Computed values

With DFT (r2SCAN), we obtain for RbScF2Br2 (space group P4/mmm) a maximum phonon frequency at Γ (simulation cell) of 553.4 cm^-1.

Calculations on Ag₂In₃Sn intermetallic (space group No. 42) with hybrid DFT (HSE06) (remark: doubtful: differences from other cells or methods may come from unequal k-meshes, smearings or other settings) yield a maximum phonon frequency at Γ (simulation cell) of 159.5 cm^-1.

With DFT-PBEsol, we obtain for ordered Ga₂Te₁.₅Se₁.₅ (space group No. 1) a maximum phonon frequency at Γ (simulation cell) of 267.2 cm^-1, a ΔE_mix vs. Cc Ga₂Se₃ and Cc Ga₂Te₃ of 7.264 meV atom⁻¹ and an orientationally averaged effective hole mass (harmonic average) of 0.288 mₑ.

With PET-OMAD-S (machine-learned potential), we obtain for GaAl₃P₂NAs (space group No. 6) a maximum phonon frequency at Γ (simulation cell) of 603.1 cm^-1 and a ΔE_mix vs. Pm GaAl₃N₃As and Pm GaAl₃P₃As of 99.26 meV atom⁻¹.